Computed values

With r²SCAN, we obtain for Cl at the Σ13 (510)[001] STGB in bcc Mo (one impurity atom per 0.76 nm²) (remark: not checked against measurements) an E(solute at its as-cleaved free-surface site) − E(solute on a substitutional site in bulk Mo) of -6.00 eV.

With r²SCAN, we obtain for Ag at the Mo(110)/TiN(111) coincidence interface with Ti-terminated TiN (area per solute 0.98 nm², supercell with 14:13 surface cells, rotation angle 0.8°, in-plane strains in TiN of 0.2% and -2.7%) (remark: not checked against measurements; an idealized interface, with no sites tried inside the TiN) a surface segregation energy E_seg^surf relative to substitution in bulk Mo, solute on the Mo fracture surface (negative if bound) of -1.65 eV.

With r²SCAN, we obtain for Ta at the Mo(110)/TaN(0001) coincidence interface with N-terminated WC-type TaN (area per solute 1.05 nm², supercell with 15:14 surface cells, rotation angle 0.4°, in-plane strains in TaN of 1.4% and -0.7%) (remark: not checked against measurements; an idealized interface, with no sites tried inside the TaN; the fracture surfaces are metastable) a ΔE_seg^s, bulk Mo substitutional site → TaN fracture surface (negative if segregation is favored) of -1.89 eV.

With r²SCAN, we obtain for Re at the Mo(110)/α-quartz SiO2(0001) coincidence interface with O-terminated SiO2 (area per solute 1.19 nm², supercell with 17:6 surface cells, rotation angle 4.7°, in-plane strains in SiO2 of -0.9% and -4.3%) (remark: not checked against measurements; an idealized interface, with no sites tried inside the SiO2; the partner has distorted; the conductor would break within itself first; the fracture surfaces are metastable; the bare oxygen-rich face may have a lower form) a surface segregation energy E_seg^surf relative to substitution in bulk Mo, solute on the Mo fracture surface (negative if bound) of -0.12 eV.